First-principles data

C_O in baddeleyite-type HfO₂ (O site with 4 Hf ligands, mean bond length 2.20 Å, net spin moment 0 μB when the charge is 0 and 1 μB when it is -1) was studied in HISS (remark: one charge is never the lowest (negative U); a lower electronic state was found; the host also self-traps holes; such values missed their lab check), where its vertical emission energy if radiative (hole capture at charge -1) equals 1.34 eV.